DFT results

According to N12, neutral V_Cd in Yb5Cu2Cd (I4/mcm) (simulation box of 32 atoms) (remark: doubtful) has a density of electronic states g(E) within roughly 0.4 eV on either side of the Fermi level of 0.611 states/eV per atom.
At the GGA-PBEsol level, Zn_Pd (site 2 of 2) in Ca2Pd (P31m) (1/9 substitution) shows a density of electronic states g(E) within roughly 0.4 eV on either side of the Fermi level of 0.522 states/eV per atom.
According to HSE06 hybrid DFT, TiPt2CuAl2 (P2/m) has a density of electronic states g(E) within roughly 0.4 eV on either side of the Fermi level of 0.307 states/eV per atom.
According to TPSS, Ta2MoSi2C5 (P3m1) has a density of electronic states g(E) within roughly 0.4 eV on either side of the Fermi level of 0.423 states/eV per atom.